Simulation summary

HfTi5C4 (space group C2/m) was studied in DFT-r2SCAN (remark: metallic, and in good metals electrons carry most of the heat), where its bulk over shear modulus equals 1.57, its longitudinal sound speed equals 7.40 km/s, its transverse sound speed equals 4.35 km/s, its mean sound speed equals 4.82 km/s, its Debye temperature equals 615 K and its minimum lattice thermal conductivity equals 1.6 W/(m K).
Ba<sub>4</sub>PtAg<sub>2</sub> (space group C2/m) was studied in DFT-r2SCAN (remark: metallic, and in good metals electrons carry most of the heat), where its bulk over shear modulus equals 1.93, its longitudinal sound speed equals 2.47 km/s, its transverse sound speed equals 1.37 km/s, its mean sound speed equals 1.52 km/s, its Debye temperature equals 133 K and its minimum lattice thermal conductivity equals 0.25 W/(m K).
RhCu<sub>4</sub>Zn (space group C2/m) was studied in DFT-r2SCAN (remark: metallic, and in good metals electrons carry most of the heat), where its bulk over shear modulus equals 2.92, its longitudinal sound speed equals 5.09 km/s, its transverse sound speed equals 2.47 km/s, its mean sound speed equals 2.77 km/s, its Debye temperature equals 358 K and its minimum lattice thermal conductivity equals 1.1 W/(m K).
C<sub>2</sub>H<sub>3</sub>KN<sub>4</sub>O<sub>4</sub> (space group P2<sub>1</sub>/c) was studied in r2SCAN+rVV10, where its bulk over shear modulus equals 2.03, its longitudinal sound speed equals 4.36 km/s, its transverse sound speed equals 2.38 km/s, its mean sound speed equals 2.65 km/s, its Debye temperature equals 360 K and its minimum lattice thermal conductivity equals 1.1 W/(m K).
Within DFT-r2SCAN, FeGe<sub>4</sub>P<sub>4</sub> (space group P1) is found to have a bulk over shear modulus of 1.21, a longitudinal sound speed of 6.59 km/s, a transverse sound speed of 4.13 km/s, a mean sound speed of 4.55 km/s, a Debye temperature of 523 K and a minimum lattice thermal conductivity of 1.2 W/(m K).
Sc<sub>8</sub>CO<sub>3</sub>N<sub>4</sub> (space group R-3m) was studied in DFT-r2SCAN (remark: metallic, and in good metals electrons carry most of the heat), where its bulk over shear modulus equals 1.31, its longitudinal sound speed equals 9.62 km/s, its transverse sound speed equals 5.92 km/s, its mean sound speed equals 6.53 km/s, its Debye temperature equals 864 K and its minimum lattice thermal conductivity equals 2.4 W/(m K).
Ba<sub>2</sub>Hg (space group I4/mmm) was studied in r2SCAN+rVV10 (remark: metallic, and in good metals electrons carry most of the heat), where its bulk over shear modulus equals 1.87, its longitudinal sound speed equals 2.26 km/s, its transverse sound speed equals 1.26 km/s, its mean sound speed equals 1.41 km/s, its Debye temperature equals 118 K and its minimum lattice thermal conductivity equals 0.21 W/(m K).
Within r2SCAN+U, Cu3Co4ZrO12 (space group Im-3) (remark: metallic, and in good metals electrons carry most of the heat) is found to have a bulk over shear modulus of 2.00, a longitudinal sound speed of 7.88 km/s, a transverse sound speed of 4.32 km/s, a mean sound speed of 4.81 km/s, a Debye temperature of 693 K and a minimum lattice thermal conductivity of 2.1 W/(m K).
CaYAg<sub>2</sub> (space group P4/mmm) was studied in DFT-r2SCAN (remark: metallic, and in good metals electrons carry most of the heat), where its bulk over shear modulus equals 2.49, its longitudinal sound speed equals 3.83 km/s, its transverse sound speed equals 1.96 km/s, its mean sound speed equals 2.20 km/s, its Debye temperature equals 226 K and its minimum lattice thermal conductivity equals 0.52 W/(m K).
CrPt4Cu3 (space group I4/mmm) was studied in DFT-r2SCAN (remark: metallic, and in good metals electrons carry most of the heat), where its bulk over shear modulus equals 2.82, its longitudinal sound speed equals 4.47 km/s, its transverse sound speed equals 2.19 km/s, its mean sound speed equals 2.46 km/s, its Debye temperature equals 306 K and its minimum lattice thermal conductivity equals 0.86 W/(m K).
Y<sub>4</sub>SiSbSe<sub>2</sub> (space group P2/m) was studied in r2SCAN+rVV10 (remark: metallic, and in good metals electrons carry most of the heat), where its bulk over shear modulus equals 1.54, its longitudinal sound speed equals 5.05 km/s, its transverse sound speed equals 2.98 km/s, its mean sound speed equals 3.30 km/s, its Debye temperature equals 333 K and its minimum lattice thermal conductivity equals 0.70 W/(m K).
Within DFT-r2SCAN, Y3MgAg (space group Cmcm) (remark: metallic, and in good metals electrons carry most of the heat) is found to have a bulk over shear modulus of 1.98, a longitudinal sound speed of 4.15 km/s, a transverse sound speed of 2.28 km/s, a mean sound speed of 2.54 km/s, a Debye temperature of 251 K and a minimum lattice thermal conductivity of 0.53 W/(m K).
Ni<sub>3</sub>Cu<sub>2</sub> (space group R-3m) was studied in DFT-r2SCAN (remark: metallic, and in good metals electrons carry most of the heat), where its bulk over shear modulus equals 2.39, its longitudinal sound speed equals 5.70 km/s, its transverse sound speed equals 2.96 km/s, its mean sound speed equals 3.31 km/s, its Debye temperature equals 445 K and its minimum lattice thermal conductivity equals 1.3 W/(m K).
Within DFT-r2SCAN, Ag<sub>2</sub>InAlO<sub>4</sub> (space group P-3m1) is found to have a bulk over shear modulus of 3.72, a longitudinal sound speed of 5.36 km/s, a transverse sound speed of 2.39 km/s, a mean sound speed of 2.69 km/s, a Debye temperature of 343 K and a minimum lattice thermal conductivity of 1.0 W/(m K).
Within DFT-r2SCAN, BaMoCoP<sub>2</sub> (space group I-4m2) (remark: metallic, and in good metals electrons carry most of the heat) is found to have a bulk over shear modulus of 2.14, a longitudinal sound speed of 4.86 km/s, a transverse sound speed of 2.61 km/s, a mean sound speed of 2.91 km/s, a Debye temperature of 320 K and a minimum lattice thermal conductivity of 0.76 W/(m K).
La<sub>2</sub>Fe<sub>2</sub>Ge<sub>2</sub>N (space group C2/m) was studied in DFT-r2SCAN (remark: metallic, and in good metals electrons carry most of the heat), where its bulk over shear modulus equals 1.90, its longitudinal sound speed equals 4.57 km/s, its transverse sound speed equals 2.54 km/s, its mean sound speed equals 2.83 km/s, its Debye temperature equals 315 K and its minimum lattice thermal conductivity equals 0.75 W/(m K).